Simulation summary

crystal & space group & system & theory & remark & result \\
\hline
Ru(0001) with one hcp-bound O atom per four top-layer Ru atoms (2×2 periodicity) & - & O atom (bonded to 3 Ru of the surface; one of 2 alike) of reacted RuO4 (split into O2Ru (on Ru) and 2 × O (on Ru)), at a coverage of 0.99/nm² & r2SCAN ΔSCF on r2SCAN+rVV10 geometries & not checked against measurements; other products may be lower & core-level O 1s binding-energy shift (relative to O bonded to Ru in gaseous RuO4, after adding the adsorbate-free surface's work function) -4.15 eV; initial-state part of the O 1s shift (relative to O bonded to Ru in gaseous RuO4, after adding the adsorbate-free surface's work function) -0.67 eV; final-state (screening) part of the O 1s shift (relative to O bonded to Ru in gaseous RuO4, after adding the adsorbate-free surface's work function) -3.48 eV \\
orthorhombic Hf$_{0.5}$Zr$_{0.5}$O$_2$(100)/amorphous SiO$_2$ stack & - & O atom (bonded to 1 H at 0.97 Å, 1 Zr at 2.13 Å and 1 Hf at 2.18 Å; bonded to the added H; 1.1 Å into the orthorhombic Hf0.5Zr0.5O2 from the interface) at interstitial H (charge +1; 0.4 Å into the orthorhombic Hf0.5Zr0.5O2 from the interface) in a stack & HSE06 ΔSCF & atoms' shifts narrowly missed their lab check; one small model of the interface; the alloy is an ordered stand-in & core-level O 1s binding-energy shift (relative to the same atom without the defect) 2.37 eV \\
surface of dried amorphous SiO$_2$, with exposed Si atoms under strain and 1.4 free OH per square nanometre & - & O atom (bonded to C, and to Si of the surface) of intact adsorbed benzaldehyde, at a coverage of 0.69/nm² & HSE06 ΔSCF on r2SCAN+rVV10 geometries & not checked against measurements; one small patch, and a learned potential made the glass; the surface is metastable, as it has a lower form; at best metastable, as a reacted form is lower & core-level O 1s binding-energy shift (relative to O bonded to C in gaseous benzaldehyde) 1.96 eV \\
a-InGaZnO (In:Ga:Zn = 1:3:2) & - & O atom (of a hydroxyl; neighbours Ga at 1.88 Å (which has 4 O), Zn at 1.97 Å (4 O), Zn at 2.39 Å (5 O); H at 0.981 Å; 0.98 Å from the defect) at interstitial H (charge +1; as a hydroxyl; nearest metals Ga at 2.3 Å, Zn at 2.4 Å, Zn at 2.7 Å, Zn at 2.7 Å and Ga at 3.2 Å) & LAK ΔSCF on r2SCAN geometries & a learned potential made the glass; without the cell's charged background, about 0.2 eV higher per unit of positive charge & core-level O 1s binding-energy shift (relative to its element's mean in the defect-free film) 2.19 eV \\
amorphous InGaZnO4 (cooled at 270 K/ps) & - & O atom (neighbours Ga at 2.04 Å (which has 5 O), Zn at 2.10 Å (5 O), In at 2.25 Å (5 O), In at 2.29 Å (5 O); 3.76 Å from the defect) at an O vacancy holding one H (charge -1; as H on metal; the missing O was bonded to 2 In and 2 Zn; nearest metals Zn at 1.9 Å, In at 2.0 Å, In at 2.5 Å, Zn at 2.8 Å and In at 3.5 Å) & LAK ΔSCF on r2SCAN geometries & not checked against measurements; a learned potential made the glass; metals trap two of the electrons, and in HSE06 such forms are almost never as stable as charge +1; includes a lasting rearrangement of the glass; without the cell's charged background, about 0.2 eV higher per unit of positive charge & core-level O 1s binding-energy shift (relative to its element's mean in the defect-free film) -0.68 eV \\
fluorinated wurtzite ZnO(10-10), with 11.9 F per nm² & - & O atom (in ClMoO2; bonded to Mo, and to Zn of the surface) of reacted MoO2Cl2 (split into ClMoO2 (on F, O and Zn) and Cl (on Zn)), at a coverage of 0.75/nm² & HSE06 ΔSCF on r2SCAN+rVV10 geometries & not checked against measurements; the surface is metastable, as it has a lower form; other products may be lower; less sure, as electrons probably drifted into a level that the hole pulls down & core-level O 1s binding-energy shift (relative to O bonded to Mo in gaseous MoO2Cl2) -0.44 eV \\
hexagonal La2O3 & P-3m1 & vacancy of O, charge 0, on the O site with 6 La at 2.73 Å, atom: O with 4 La at 2.34 to 2.44 Å, 5.1 Å from the defect & PBEsol ΔSCF on r2SCAN geometries & such values missed their lab check & core-level O 1s binding-energy shift (relative to the same site in the perfect crystal) 0.04 eV; core-level O 1s binding-energy shift (relative to the mean over O's sites in the perfect crystal) 0.17 eV \\
SiO$_2$ film on a relaxed Si$_{0.5}$Ge$_{0.5}$(001) substrate & - & O atom (bonded to 2 Si at 1.59 Å with an angle of 166°; 6.0 Å into the amorphous SiO2 from the interface) in a stack & HSE06 ΔSCF & atoms' shifts narrowly missed their lab check; one small model of the interface; the alloy is an ordered stand-in & core-level O 1s binding-energy shift (relative to the mean line inside the amorphous SiO2) -0.04 eV \\
amorphous Si3N4 with 4.3 NH2 and 4.3 NH per nm² & - & O atom (bonded to C and Hf; accepting an H bond from N; one of 3 alike) of intact adsorbed Hf(OMe)4, coverage 0.86 per nm² & HSE06 ΔSCF on r2SCAN+rVV10 geometries & not checked against measurements; one small patch, and a learned potential made the glass; the surface is metastable, as it has a lower form & core-level O 1s binding-energy shift (relative to O bonded to C and Hf in gaseous Hf(OMe)4) -1.43 eV \\
clean (100) surface of silicon with p(2×2) ordering of buckled dimers & - & O atom (bonded to C; one of 4 alike) of intact adsorbed Cr(CO)6, at a coverage of 0.85/nm² & r2SCAN ΔSCF on r2SCAN+rVV10 geometries & not checked against measurements; less sure, as electrons probably drifted into a level that the hole pulls down & core-level O 1s binding-energy shift (relative to O bonded to C in gaseous Cr(CO)6) -1.30 eV; final-state (screening) part of the O 1s shift (relative to O bonded to C in gaseous Cr(CO)6) -1.35 eV \\
a-Al$_2$O$_3$-coated a-SiO$_2$ & - & O atom (bonded to 2 Si at 1.60 to 1.61 Å with an angle of 141°; 6.3 Å into the amorphous SiO2 from the interface) in a stack & PBEsol ΔSCF on HSE06 geometries & atoms' shifts narrowly missed their lab check; one small model of the interface; includes this model's interface dipole & core-level O 1s binding-energy shift (relative to the mean line inside the amorphous Al2O3) 0.78 eV; initial-state part of the O 1s shift (relative to the mean line inside the amorphous Al2O3) 0.09 eV; final-state (screening) part of the O 1s shift (relative to the mean line inside the amorphous Al2O3) 0.69 eV \\
a-InGaZnO (In:Ga:Zn = 5:1:6) & - & O atom (neighbours Ga at 1.83 Å (which has 4 O), In at 2.07 Å (5 O), In at 2.19 Å (6 O)), defect-free, melt-quenched sample 2 & LAK ΔSCF on r2SCAN geometries & not checked against measurements; a learned potential made the glass & core-level O 1s binding-energy shift (relative to its element's mean in the defect-free film) -0.04 eV \\
amorphous In-Zn oxide (In:Zn = 1:3) & - & O atom (neighbours Zn at 1.98 Å (which has 4 O), Zn at 2.04 Å (4 O), Zn at 2.15 Å (5 O), In at 2.29 Å (5 O), Zn at 2.29 Å (5 O)), defect-free, quenched sample 2 & LAK ΔSCF on r2SCAN geometries & not checked against measurements; a learned potential made the glass & core-level O 1s binding-energy shift (relative to its element's mean in the defect-free film) -0.23 eV \\
amorphous In-Ga-Zn oxide (In:Ga:Zn = 4:2:3) & - & O atom (neighbours In at 2.06 Å (which has 5 O), In at 2.17 Å (6 O), Zn at 2.17 Å (5 O), In at 2.18 Å (6 O)), defect-free, quenched sample 6 & LAK ΔSCF on r2SCAN geometries & not checked against measurements; a learned potential made the glass & core-level O 1s binding-energy shift (relative to its element's mean in the defect-free film) -0.15 eV \\
bare NiSi(010), in the setting Pnma, whose b is the shortest axis & - & O atom (in C2H3O; bonded to C, and to Si of the surface) of reacted acetic acid (split into C2H3O (on Ni and Si) and OH (on Si)), coverage 0.89 per nm² & r2SCAN ΔSCF on r2SCAN+rVV10 geometries & not checked against measurements; the thin slab distorts; the surface is metastable, as it has a lower form; other products may be lower & core-level O 1s binding-energy shift (relative to O bonded to C in gaseous AcOH, after adding the adsorbate-free surface's work function) -2.18 eV; initial-state part of the O 1s shift (relative to O bonded to C in gaseous AcOH, after adding the adsorbate-free surface's work function) 1.49 eV; final-state (screening) part of the O 1s shift (relative to O bonded to C in gaseous AcOH, after adding the adsorbate-free surface's work function) -3.67 eV \\
aminated (001)-oriented monoclinic HfO$_2$ with surface densities of 3.8 nm⁻² for bridging NH$_2$ and 3.8 nm⁻² for bridging OH & - & O atom (in C2H3O2; bonded to C; accepting an H bond from N) of reacted acetic acid (split into C2H3O2 (on Hf) and H (on N)), at a coverage of 0.95/nm² & PBEsol ΔSCF on r2SCAN+rVV10 geometries & not checked against measurements; the surface is metastable, as it has a lower form; other products may be lower & core-level O 1s binding-energy shift (relative to O bonded to C in gaseous AcOH) -2.05 eV \\
C-type yttrium oxide & - & H-F pair (H$_{\mathrm{i}}$–F$_{\mathrm{O}}$), charge 0, atom: O with 4 Y at 2.19 to 2.35 Å, 4.6 Å from the defect & r2SCAN ΔSCF & such values missed their lab check & core-level O 1s binding-energy shift (relative to the perfect crystal) 0.25 eV; initial-state part of the O 1s shift (relative to the perfect crystal) 0.22 eV; final-state (screening) part of the O 1s shift (relative to the perfect crystal) 0.03 eV \\
a-InGaZnO (In:Ga:Zn = 5:1:3) & - & O atom (neighbours Zn at 1.88 Å (which has 3 O), Zn at 2.05 Å (5 O), In at 2.07 Å (4 O); H at 2.26 Å; 2.26 Å from the defect) at an O vacancy holding one H (charge -1; as H on metal; the missing O was bonded to 1 Ga and 2 Zn; nearest metals In at 1.6 Å, In at 1.8 Å, Zn at 1.9 Å, Zn at 3.5 Å and In at 3.6 Å) & HSE06 ΔSCF on r2SCAN geometries & not checked against measurements; a learned potential made the glass; it may ionize in a larger cell; metals trap two of the electrons, and in HSE06 such forms are almost never as stable as charge +1; without the cell's charged background, about 0.2 eV higher per unit of positive charge & core-level O 1s binding-energy shift (relative to its element's mean in the defect-free film) -1.54 eV \\
amorphous ZrO2 on amorphous SiO2 & - & O atom (bonded to 1 Si at 1.59 Å and 1 Zr at 2.07 Å with an angle of 127°; 0.5 Å into the amorphous ZrO2 from the interface) in a stack & r2SCAN ΔSCF on HSE06 geometries & atoms' shifts narrowly missed their lab check; one small model of the interface & core-level O 1s binding-energy shift (relative to the mean line inside the amorphous ZrO2) 0.31 eV \\
hydroxylated α-Al2O3(0001), with 15.3 bridging OH per nm² & - & O atom (in C2H6AlO3; bonded to C and O; accepting an H bond from O) of the adsorbed product of the step O-AlMe2* + O3 → O-AlMe(OOOMe)* (earlier: AlMe3 monomer binds at O-H and loses Me as CH4), coverage 0.73 per nm² & HSE06 ΔSCF on r2SCAN+rVV10 geometries & not checked against measurements; the product may have lower forms; less sure, as electrons probably drifted into a level that the hole pulls down & core-level O 1s binding-energy shift (relative to O bonded to O in gaseous O3) -4.09 eV \\
uncovered (0001) face of cobalt & - & O atom (bonded to H and C, and to Co of the surface) of intact adsorbed EtOH, at a coverage of 1.19/nm² & PBEsol ΔSCF on r2SCAN+rVV10 geometries & not checked against measurements & core-level O 1s binding-energy shift (relative to O bonded to H and C in gaseous EtOH, after adding the adsorbate-free surface's work function) -0.65 eV \\
amorphous In-Ga-Zn oxide (In:Ga:Zn = 3:1:2) & - & O atom (of a hydroxyl; neighbours In at 2.17 Å (which has 5 O), In at 2.29 Å (5 O), In at 2.38 Å (5 O); H at 0.972 Å; 0.97 Å from the defect) at an O vacancy holding two H (charge +2; as one H on metal and a hydroxyl; the missing O was bonded to 4 In; nearest metals In at 2.0 Å, In at 2.2 Å, In at 2.3 Å, In at 2.5 Å and Ga at 3.5 Å) & r2SCAN ΔSCF & a learned potential made the glass; includes a lasting rearrangement of the glass; without the cell's charged background, about 0.2 eV higher per unit of positive charge & core-level O 1s binding-energy shift (relative to its element's mean in the defect-free film) 2.10 eV \\
amorphous In-Ga-Zn oxide (In:Ga:Zn = 4:1:1) & - & O atom (neighbours Ga at 1.85 Å (which has 5 O), In at 2.03 Å (4 O), In at 2.14 Å (6 O)), defect-free, quenched sample 2 & LAK ΔSCF on r2SCAN geometries & not checked against measurements; a learned potential made the glass & core-level O 1s binding-energy shift (relative to its element's mean in the defect-free film) 0.07 eV \\
cubic MgO (magnesium oxide) & #225 & oxygen divacancy (V$_{\mathrm{O}}$–V$_{\mathrm{O}}$), charge 0, atom: O with 6 Mg at 2.10 to 2.11 Å, 3.0 Å from the defect & PBEsol ΔSCF on r2SCAN geometries & such values missed their lab check & core-level O 1s binding-energy shift (relative to the perfect crystal) -0.10 eV \\
amorphous In-Ga-Zn oxide (In:Ga:Zn = 1:1:2) & - & O atom (neighbours Ga at 1.91 Å (which has 5 O), Zn at 2.08 Å (4 O), Zn at 2.09 Å (4 O), In at 2.21 Å (6 O); 2.25 Å from the defect) at an O vacancy (charge +2; the missing O was bonded to 1 In, 1 Ga and 2 Zn; nearest metals Zn at 1.7 Å, In at 2.3 Å, Ga at 2.5 Å, Zn at 3.1 Å and Zn at 3.3 Å) & HSE06 ΔSCF on r2SCAN geometries & not checked against measurements; a learned potential made the glass; includes a lasting rearrangement of the glass; without the cell's charged background, about 0.2 eV higher per unit of positive charge & core-level O 1s binding-energy shift (relative to its element's mean in the defect-free film) 0.24 eV \\
a-InGaZnO (In:Ga:Zn = 2:3:1) & - & O atom (neighbours Ga at 1.85 Å (which has 4 O), Ga at 1.91 Å (4 O), In at 2.29 Å (5 O); 1.82 Å from the defect) at an O vacancy (charge +2; the missing O was bonded to 1 In, 2 Ga and 1 Zn; nearest metals Ga at 1.9 Å, Ga at 2.2 Å, Zn at 2.3 Å, In at 2.7 Å and Ga at 3.0 Å) & LAK ΔSCF on r2SCAN geometries & not checked against measurements; a learned potential made the glass; without the cell's charged background, about 0.2 eV higher per unit of positive charge & core-level O 1s binding-energy shift (relative to its element's mean in the defect-free film) 0.81 eV \\
amorphous SiO2 on rutile SnO2(101) & - & O atom (bonded to 2 Si at 1.60 to 1.61 Å with an angle of 138°; 6.4 Å into the amorphous SiO2 from the interface) in a stack & HSE06 ΔSCF & atoms' shifts narrowly missed their lab check; one small model of the interface; includes this model's interface dipole & core-level O 1s binding-energy shift (relative to the mean line inside the rutile SnO2) 1.01 eV \\
a-SiO$_2$-coated a-InGaZnO$_4$ & - & O atom (bonded to 1 H at 0.97 Å, 1 Zn at 2.13 Å and 2 In at 2.25 to 2.29 Å; bonded to the added H; 2.4 Å into the amorphous InGaZnO4 from the interface) at a Ga vacancy with added H (charge 0; 2.8 Å into the amorphous InGaZnO4 from the interface) in a stack & r2SCAN ΔSCF on HSE06 geometries & atoms' shifts narrowly missed their lab check; one small model of the interface; includes a wider rearrangement of the stack & core-level O 1s binding-energy shift (relative to the same atom without the defect) 1.28 eV \\
amorphous form of Ga$_2$O$_3$ & - & O atom (neighbours Ga at 1.82 Å (which has 4 O), Ga at 1.84 Å (5 O), Ga at 1.85 Å (4 O)), defect-free, melt-quenched sample 1 & r2SCAN ΔSCF & not checked against measurements; a learned potential made the glass & core-level O 1s binding-energy shift (relative to its element's mean in the defect-free film) 0.48 eV \\
SiO$_2$/Si(001) (model 3) & - & O atom (bonded to 2 Si at 1.62 to 1.65 Å with an angle of 149°; 1.6 Å from the defect's centre; 0.3 Å into the Si from the interface) at a regular Si-Si bond with added 2 F (charge 0; 0.6 Å into the Si from the interface) in a stack & PBEsol ΔSCF on HSE06 geometries & atoms' shifts narrowly missed their lab check; one small model of the interface; atoms move off their sites; includes this model's interface dipole & core-level O 1s binding-energy shift (relative to the mean line inside the amorphous SiO2 without the defect) -0.81 eV; initial-state part of the O 1s shift (relative to the mean line inside the amorphous SiO2 without the defect) 0.31 eV; final-state (screening) part of the O 1s shift (relative to the mean line inside the amorphous SiO2 without the defect) -1.12 eV \\
amorphous form of In$_2$O$_3$ & - & O atom (neighbours In at 2.10 Å (which has 5 O), In at 2.17 Å (5 O), In at 2.27 Å (5 O), In at 2.39 Å (6 O); 2.72 Å from the defect) at an O vacancy (charge 0; the missing O was bonded to 4 In; nearest metals In at 2.0 Å, In at 2.0 Å, In at 2.4 Å, In at 2.7 Å and In at 4.0 Å) & HSE06 ΔSCF on r2SCAN geometries & not checked against measurements; a learned potential made the glass; it may ionize in a larger cell & core-level O 1s binding-energy shift (relative to its element's mean in the defect-free film) 0.28 eV \\
Al$_2$O$_3$-covered, cation-terminated In$_{0.5}$Ga$_{0.5}$As(001) & - & O atom (bonded to 4 Al at 1.86 to 2.05 Å; 5.2 Å from the defect's centre; 5.2 Å into the amorphous Al2O3 from the interface) at an O vacancy (charge +2; 5.8 Å into the amorphous Al2O3 from the interface) in a stack & r2SCAN ΔSCF on HSE06 geometries & atoms' shifts narrowly missed their lab check; one small model of the interface; the alloy is an ordered stand-in; atoms move off their sites & core-level O 1s binding-energy shift (relative to the mean line inside the amorphous Al2O3 without the defect) 1.55 eV \\